Simulation summary

- tetragonal NbTaC2 [P4/mmm, #123]: PBE lowest zone-center optical phonon frequency (negative if imaginary) 176.3 cm^-1
- LuTiAl2O6 [P4/mmm]: SevenNet-0 (machine-learned potential) lowest zone-center optical phonon frequency (negative if imaginary) -362.2 cm^-1
- tetragonal AgLi2N [P4/mmm, #123]: PET-OMat-S (machine-learned potential) lowest zone-center optical phonon frequency (negative if imaginary) 109.5 cm^-1
- Sc2InGaO6 [R3], -1.5% uniaxial strain along [1-100]: PBEsol lowest zone-center optical phonon frequency (negative if imaginary) 148.7 cm^-1, direction-averaged optical dielectric constant 4.756, n_avg (long-wavelength limit, mean over directions) 2.181
- L10 CuNi, +3% [100] uniaxial strain, lateral dimensions fixed: MEAM (force field) lowest zone-center optical phonon frequency (negative if imaginary) 173.9 cm^-1
- orthorhombic CdHgPBr [Pmm2, #25], uniaxially strained by +1% along [010]: MACE-MPA-0 (machine-learned potential) lowest zone-center optical phonon frequency (negative if imaginary) 47.23 cm^-1
- tetragonal Sn2GeSiO8 [I-4, #82]: MACE-MPA-0 (machine-learned potential) lowest zone-center optical phonon frequency (negative if imaginary) 90.12 cm^-1
- orthorhombic BaPbZr2O6 [Amm2, #38]: MACE-MPA-0 (machine-learned potential) lowest zone-center optical phonon frequency (negative if imaginary) -37.07 cm^-1
- rhombohedral BaGa2ZrO6 [R32, #155]: MACE-MPA-0 (machine-learned potential) lowest zone-center optical phonon frequency (negative if imaginary) -267.6 cm^-1
- monoclinic MgZn3Se4 [Cm, #8]: vdW-DF2 lowest zone-center optical phonon frequency (negative if imaginary) 49.25 cm^-1
- O3-NaRhO2: PBEsol lowest zone-center optical phonon frequency (negative if imaginary) 174.7 cm^-1, direction-averaged optical dielectric constant 6.763, n_avg (long-wavelength limit, mean over directions) 2.601
- tetragonal HfGeO4 [P-4m2, #115]: rev-vdW-DF2 lowest zone-center optical phonon frequency (negative if imaginary) -55.23 cm^-1